Computed values

[HSE06@PBE] hexagonal PbCdSSe in P63mc: computed electronic band gap = 1.64 eV
[HSE06@PBE] zincite (zinc oxide), uniaxially strained by +1% along [1-100]: computed electronic band gap = 2.66 eV; vs expt.: unstrained ZnO (wurtzite, P63mc): band gap 3.4 eV (300 K)
[HSE06@PBE] trigonal ordered HfS1.5Se0.5 in P-3m1: computed electronic band gap = 1.29 eV
[PBEsol] trigonal CoMn3Te4 (cobalt manganese telluride) in P-3m1 (remark: not the ground state): computed electronic band gap = 0.00 eV